Calculated properties

When a Zn substitutional on Al (Zn_{Al}) in sapphire (Al2O3) (μ_tot(q = +1) = 2 μB, μ_tot(q = 0) = 1 μB) is calculated with HISS (remark: this method missed its lab check), the charge-state transition level (+1/0) referenced to the VBM is 1.00 eV and the charge-state transition level (+1/0) under the CBM is 8.44 eV.
When the gas-phase oxidative addition Rh(C2H4)2(acac) + Si2H6 → Rh(C2H4)2(SiH3)2(acac) (acac: acetylacetonate) is calculated with transition-state theory with Eckart tunneling on r²SCAN-D4//ωB97X-D3(BJ) (remark: the same calculation in ωB97M-V missed its lab check on rates; may be far slower at low pressure), the log10 k_HPL at 100 °C (k in cm³/molecule/s) is -22.4, the log10 k_HPL at 200 °C (k in cm³/molecule/s) is -20.8, the log10 k_HPL at 300 °C (k in cm³/molecule/s) is -19.8 and the log10 k_HPL at 400 °C (k in cm³/molecule/s) is -19.0.
When O interstitial in amorphous In-Ga-Zn-O (In:Ga:Zn = 2:1:2) (at a site where it rests at charge 0 as a peroxide ion, with O bonded to Zn at 1.99 Å, Zn at 2.05 Å, and O bonded to Ga at 2.10 Å, In at 2.24 Å, Zn at 2.25 Å, Fermi level at the conduction band minimum, against ½O2) is calculated with HISS (remark: a learned potential made the glass; not checked against measurements, and a related check on crystals missed; one site in one model), the defect formation energy, q = -2 is -1.76 eV.
We ran binary-encounter-Bethe (BEB) theory on G0W0 levels//ωB97X-D3(BJ) on gaseous ZrCpMe3 (name: (cyclopentadienyl)trimethylzirconium) (remark: not checked against measurements) and found that its peak total electron-impact ionisation cross-section is 27.7 Å² and its electron energy E_max at peak ionization cross section is 69 eV.
We ran DFT (LDA) on (Ba, Hf) co-substituted perovskite SrTiO3 (2 Ba on Sr sites and 2 Hf on Ti sites per 8 formula units) (one quasi-random supercell, σ = 0, SG Cc, pseudocubic setting a ≤ b ≤ c, one domain, 0 K, clamped (constant strain)) (remark: the same calculation in r2SCAN+rVV10 missed its lab check; the cell is polar, so this may be a frozen ferroelectric's response; omits the quantum motion that keeps real SrTiO3 non-polar) and found that its smallest eigenvalue of the static dielectric tensor is 54.4, its middle eigenvalue of the static dielectric tensor is 107 and its static relative permittivity εr (maximum principal value) is 111.
We ran LAK with a full core hole on r²SCAN geometries on an O atom (neighbours Ga at 1.88 Å (which has 4 O), In at 2.14 Å (6 O), In at 2.23 Å (5 O), Ga at 2.24 Å (5 O)) in amorphous multicomponent oxide with In, Ga and Zn cations in a mole ratio of 3:2:1 (pristine, quenched model 2, 1 eV broadening, energies calibrated against the measured ZnO peak) (remark: such values missed their lab check; a learned potential made the glass) and found that its O K-edge absorption onset at a cross section of 0.25 Mb is 532.11 eV, its E_centroid (O K-edge XAS, 528–548 eV) is 538.78 eV, its E_peak (O K-edge XAS, peak 1 of 3) is 533.8 eV, its O K-edge absorption peak energy (2nd of 3 peaks) is 539.2 eV and its position of the 3rd of 3 oxygen K-edge X-ray absorption peaks is 546.2 eV.
When a free-standing (0001) film of 6 cation layers cut from wurtzite (P63mc) ZnO (2×2 cell, with 4 × (Cl⁻ added on the positive face and H⁺ added on the negative face) per 36 Å² cell) is calculated with r²SCAN+rVV10 (remark: not checked against measurements), the average bond length of 3-fold coordinated O at the negative polar surface is 1.97 Å, the Bader charge averaged over O atoms bound to 3 cations on the face with negative polarization charge is -1.26 e, the avg. OH–cation bond length (CN 3, negative polar face) is 2.09 Å, the average Bader charge qB of OH bridging 3 cations on the negatively polarised face is -0.65 e and the mean Bader charge of H2O bound to no cations (at the polarization's negative face) is -0.04 e.
When the 102 O atoms in amorphous multicomponent oxide with In, Ga and Zn cations in a mole ratio of 2:3:1 (undefected host, quenched structure no. 6) is calculated with DFT-r2SCAN (remark: not checked against measurements; a learned potential made the glass), the average initial-state chemical shift in O 1s binding energy for the 5 atoms coordinated to 2 Ga and 1 Zn, with respect to the mean over all oxygen atoms is 0.18 eV, the initial-state ΔBE(O 1s), avg. of the 6 atoms bonded to 3 Ga vs. avg. of all O is 0.35 eV, the average initial-state chemical shift in O 1s binding energy for the 19 atoms coordinated to 2 In and 1 Ga, with respect to the mean over all oxygen atoms is -0.16 eV, the average initial-state chemical shift in O 1s binding energy for the 5 atoms coordinated to 2 In and 2 Ga, with respect to the mean over all oxygen atoms is 0.28 eV, the initial-state O 1s core-level shift (CLS) averaged over the 7 sites bonded to 2 In, 1 Ga and 1 Zn and referenced to the mean binding energy of all O sites is 0.16 eV and the average initial-state chemical shift in O 1s binding energy for the 4 atoms coordinated to 3 In and 1 Ga, with respect to the mean over all oxygen atoms is -0.27 eV.
When atomic H adsorbed on Si-terminated NbSi2(10-12) precovered with 13.7 F per nm² (1.53 nm² cell) is calculated with rev-vdW-DF2 (remark: the surface itself rearranges; may include a further rebuilding of the surface), the d(H_ads–Si_surf), shortest is 1.57 Å and the d(H_ads–Nb_surf), shortest is 1.94 Å.
We ran DFT-HSE06 on a N interstitial (N_{i}) in ordered In0.25Al0.75P [P-43m, cubic] (ordered structure, atoms exchanged with the bulk elements) (remark: a lower state may be missing; not checked against measurements) and found that its formation energy with the Fermi level at midgap is 1.97 eV, its stable charge state q at midgap EF is 0.00 e, its charge-state +1 formation energy (EF at the VB maximum) is 1.22 eV, its charge-state 0 formation energy (EF at the VB maximum) is 1.97 eV and its charge-state -1 formation energy (EF at the VB maximum) is 3.32 eV.
When an ordered monolayer of the carboxylic acid C13H26O2 (R-COOH → RCOO* + ½ H2, R = dodecyl) on clean Re(0001) (areal density 3.81 nm⁻², 1-molecule supercell) is calculated with optB88-vdW on rev-vdW-DF2 geometries (remark: this kind of calculation missed its lab check; such changes were mostly too negative; noisy by about 0.05 eV), the work function change upon coating is -1.60 eV.
When Zn-Hf co-doped h-BN-like AlN (8.33% Zn, 8.33% Hf of cation sites), constrained to be planar (on a wurtzite-phase (0001) template at -3% epitaxial strain, single quasirandom Al40Zn4Hf4N48 supercell) is calculated with DFT (LDA) (remark: not checked against measurements), the unit-cell dimension a is 3.049 Å and the unit-cell parameter c is 4.683 Å.